Cs4Li4Cu2Ga2Se5S3 (C2, No. 5) by HSEsol → computed smallest direct band-gap energy E_g,dir 2.77 eV, crystal density 4.52 g/cc, ΔE vs. competing phases 13 meV/atom
AgAuSe (P21/m, No. 11) by HSE06 → computed smallest direct band-gap energy E_g,dir 1.20 eV, computed SOC-corrected band gap 0.12 eV
NaMoSe2 (P-1) by HSE06+D3 → computed smallest direct band-gap energy E_g,dir 1.29 eV, computed SOC-corrected band gap 1.27 eV, crystal density 6.20 g/cc, ΔE vs. competing phases 57 meV/atom
GdLuSiO5 (P21/c, No. 14) by HSE06 → computed smallest direct band-gap energy E_g,dir 6.53 eV
Cs5As3O10 (P41212, No. 92) by r2SCAN+rVV10 → computed smallest direct band-gap energy E_g,dir 4.19 eV
HgSiSe3 (Pnma) by HSE06 → computed smallest direct band-gap energy E_g,dir 2.10 eV, computed SOC-corrected band gap 2.10 eV
magnesium hafnate (R-3, No. 148) by HSE06 → computed smallest direct band-gap energy E_g,dir 6.79 eV, crystal density 7.25 g/cc, ΔE vs. competing phases 55 meV/atom
NaCaSb (F-43m, No. 216) by HSE06 → computed smallest direct band-gap energy E_g,dir 2.53 eV, computed SOC-corrected band gap 2.06 eV
Zn2GeSiN4 (I-4) by HSE06 → computed smallest direct band-gap energy E_g,dir 3.99 eV
Mg7H12F2 (P21/c) by HSE06 → computed smallest direct band-gap energy E_g,dir 5.85 eV
double perovskite LiBa2IO6 by HSE06 → computed smallest direct band-gap energy E_g,dir 4.21 eV, computed SOC-corrected band gap 4.21 eV
LaSb3O9 (P21/m) by HSE06 → computed smallest direct band-gap energy E_g,dir 3.31 eV
zinc carbodiimide (R-3m, No. 166) by HSE06 → computed smallest direct band-gap energy E_g,dir 4.72 eV, crystal density 4.07 g/cc
ThPa3V5Si3O28 (P1, No. 1) by HSE06 → computed smallest direct band-gap energy E_g,dir 4.17 eV
zinc diiodide (Fdd2, No. 43) by HSE06 → computed smallest direct band-gap energy E_g,dir 4.28 eV, computed SOC-corrected band gap 3.94 eV [experiment: ZnI2 (I41/acd): band gap 4.75 eV]
dysprosium orthoaluminate (Pnma, No. 62) by SCAN (remark: 4f levels left out) → computed smallest direct band-gap energy E_g,dir 6.46 eV